Computed values

the Wulff shape of polar orthorhombic (Pca21) Hf0.5Zr0.5O2, polar axis c, with water at a chemical potential of -1.0 eV from a free molecule's energy at 0 K, built from the faces (001), (010), (011), (100), (101), (110), (111) by r2SCAN+rVV10 (remark: not checked against measurements) → area share of the (101) faces 6 %
gas-phase reaction SiCl4 → SiCl3 + Cl by a collision-limit estimate on PBE0-D3(BJ) (remark: not checked against measurements) → upper-limit estimate of log10(k∞ / s⁻¹) at T = 200 °C -31.1, upper-limit estimate of log10(k∞ / s⁻¹) at T = 300 °C -22.6, upper-limit estimate of log10(k∞ / s⁻¹) at T = 400 °C -16.6
Cu (111), bare, reaction RuO4 → RuO3* + O* at a full inhibitor layer of pyrrole (bound by pyrrole → C4H4N* + ½ H2; 4.0 per nm²), less one molecule per cell,, 1.48 nm² supercell, gas pressure 10 Pa by transition-state theory on optB88-vdW//r2SCAN+rVV10 (remark: not checked against measurements; a structure isn't fully relaxed; the product can fall back, so it assumes a further step that takes 1 s; with estimated vibrations) → log10 of net reaction events per site per second at 150 °C, disregarding competing reactions -7.9, log10 of net reaction events per site per second at 250 °C, disregarding competing reactions -6.3, log10 of net reaction events per site per second at 350 °C, disregarding competing reactions -5.1
CoSi2(110) slab with one Ni atom substituted at the Co site 3.8 Å below its Co/Si-terminated surface by RPBE on rescaled rev-vdW-DF2 geometries (remark: the same calculation in rev-vdW-DF2 missed its lab check on pure metals) → substitution energy (Ni taken from ferromagnetic solid Ni, Co returned to ferromagnetic solid Co) 0.05 eV